First-principles data

When Fe on the Zn site (next to 3 Se and 1 Te) in ordered ZnSe0.8Te0.2 (space group Cm) (1 out of 15) is calculated with PBEsol, the net spin moment of the cell is 4 μB and the largest spin moment on one atom is 3.163 μB.
We ran r²SCAN on Mg on the Sc site in ScIr3B2 (space group P6/mmm) (16.7% Mg doping) (remark: doubtful: the cell's symmetry or starting geometry may have kept it from a lower structure) and found that its lattice constant a is 5.537 Å, its lattice constant c is 2.903 Å, its mean distance from the doped site to its 20 nearest neighbours is 3.134 Å and its change in volume per atom is -0.196 %.
When LaFeSnN (space group P4/nmm) is calculated with PBEsol+DMFT, the largest lasting moment of a d shell in the paramagnet is 1.895 μB, the largest instantaneous moment of a d shell is 2.325 μB and the mass enhancement of the quasiparticles is 4.654.
We ran SCAN+rVV10 on the MgCu2SiSSe3 (010) surface (space group Cm) (11.9 Å thick film) and found that its ionization energy is 5.6 eV.
When neutral interstitial H in AlBAs2 (space group P1) (24-atom simulation cell) is calculated with r²SCAN, the largest shift of a host atom is 0.300 Å.
When a two-dimensional structure of CdI2-type hafnium diselenide (4L) is calculated with LDA, the mean electron mass is 0.33 m_e.
When Cs2Cu2Cd2Se3S (space group Cm) is calculated with vdW-DF2 (remark: doubtful), the hole mass (harmonic mean over directions) is 1.109 m_e.
When the SrYO (110) surface (space group C2/m) (7.8 Å thick film) is calculated with r²SCAN+D3(BJ)-ATM (remark: doubtful: the cells may differ in a second way, such as a distortion that only some of them made, so their differences needn't come from the stated change), the surface energy is 0.7 J/m2.
When Ta on the vanadium site in VP2O7 (space group C2/c) (1 out of 4) is calculated with HSE06, the calculated gap between filled and empty levels is 0.792 eV, the net spin moment of the cell is 4 μB and the largest spin moment on one atom is 1.511 μB.
We ran r²SCAN on a neutral Ta vacancy in ZnTa2N4 (space group Fd-3m) (28 atoms per supercell, pure elements as reference) and found that its defect formation energy is 11.7 eV.
We ran r²SCAN on GaIn4P2Sb3 (space group Cm) and found that its lattice constant a is 7.576 Å, its lattice constant b is 4.411 Å, its lattice constant c is 18.17 Å, its density is 5.280 g/cm³, its mean distance to the nearest neighbour is 2.622 Å and its mean distance from P to its 4 nearest neighbours is 2.621 Å.
When Al on the Zn site in Au7Zn (space group Fm-3m) (1 out of 4) is calculated with LDA, the density of states within about 0.4 eV of the Fermi level is 0.310 states/eV per atom.
We ran HSE06 on a neutral Ag vacancy in AgZn4 (space group C2/m) (30-atom cell, Zn-rich growth conditions) (remark: doubtful: it includes the strain energy of another functional's geometry) and found that its defect formation energy is 0.4 eV.
When a neutral Te vacancy in ZrPtS3Te (space group P3m1) (24-atom simulation cell) is calculated with r²SCAN+rVV10, the mean outward shift of the defect site's first shell of neighbours is 0.012 Å and the largest shift of a host atom is 0.138 Å.
We ran PET-OMat-S (machine-learned potential) on BaPt3 (space group R-3m) (remark: without LO-TO splitting) and found that its top optical phonon is 157 cm-1.
When W on the Pt site in damiaoite (PtIn2) (1 out of 8) is calculated with r²SCAN, the lattice constant a is 6.424 Å, the mean distance from the doped site to its 8 nearest neighbours is 2.786 Å and the change in volume per atom is 0.953 %.
When Cr6CoRu (space group Pm-3) is calculated with RPA@PBEsol (remark: doubtful: it includes the strain energy of another functional's geometry), the energy of mixing from Cr3Ru and Cr3Co in the Pm-3n structure is 41.34 meV/atom.
When the BaSn3 (0001) surface (space group P63/mmc) (10.8 Å thick film) is calculated with r²SCAN, the mean distance to the nearest neighbour is 3.147 Å, the distance between the film's outermost nuclei is 8.314 Å and the shortest distance between two atoms is 2.965 Å.
We ran r²SCAN on the (11-20) surface of Ba2Pt6AlP (space group R-3m) (9.8 Å film) and found that its mean distance to the nearest neighbour is 2.562 Å, its distance between the film's outermost nuclei is 8.990 Å and its shortest distance between two atoms is 2.329 Å.
When Co8Fe4Si3Ge (space group P4/mmm) is calculated with PET-OMat-S (machine-learned potential) (remark: doubtful: it relaxed to a cell whose proportions differ from the given one's by over 8%), the bulk modulus is 185 GPa.
When Y6Rh5Cu (space group Cmmm) is calculated with PBEsol (remark: without LO-TO splitting), the top optical phonon is 208 cm-1.
We ran PET-MAD-S 1.6 (machine-learned potential) on the Ga5N2P2Sb (11-20) surface (space group R3m) (7.3 Å thick film) and found that its surface energy is 0.3 J/m2.
We ran HSE06 on C on the N site in bis(hydrazine)manganese(II) chloride (MnN4H8Cl2) (space group C2/m) (1 out of 12) and found that its substitution energy is 1.2 eV.
When Sn substituting for As (6-fold site) in Sr2CdAs2 (space group Cmc21) (1 in 12) is calculated with r²SCAN, the calculated widest gap near the Fermi level is 0.599 eV and the calculated gap between filled and empty levels is 0.071 eV.
When Ti5Al3 (space group Fmmm) is calculated with r²SCAN, the density of states within about 0.4 eV of the Fermi level is 1.044 states/eV per atom.
We ran r²SCAN+rVV10 on a neutral Fe-on-Nb antisite defect in barium iron niobate (Ba2FeNbO6) (space group P4/mmm) (40-atom simulation cell) (remark: not the ground state) and found that its density of states within about 0.4 eV of the Fermi level is 0.050 states/eV per atom, its spin polarisation near the Fermi level is 37.48 %, its net spin moment of the cell is 23 μB and its largest spin moment on one atom is 4.050 μB.
We ran r²SCAN on Ni2PdAu3Zn6 (space group I4mm) and found that its density is 11.93 g/cm³, its mean distance to the nearest neighbour is 2.586 Å, its lattice constant a is 4.141 Å, its lattice constant c is 19.59 Å, its mean distance from Au to its 13 nearest neighbours is 2.824 Å and its mean distance from Pd to its 13 nearest neighbours is 2.791 Å.
We ran LDA on Ag5Cu (space group P-3m1) and found that its density of states within about 0.2 eV of the Fermi level is 0.272 states/eV per atom.
We ran PET-MAD-S 1.6 (machine-learned potential) on K2MgZrS4 (space group P2/m) and found that its bulk modulus is 51 GPa.
When the (110) surface of HfVAu4 (space group P4/mmm) (4.9 Å film) is calculated with r²SCAN (remark: doubtful), the surface energy is 1.1 J/m2.
We ran HSE06 on the PbBiO2F (010) surface (space group P21/m) (7.7 Å thick film) and found that its ionization energy is 5.6 eV.
When Pb on the Ge site in tantalum digermanide (TaGe2) (space group P3212) (1 out of 18) is calculated with r²SCAN, the substitution energy is 1.9 eV.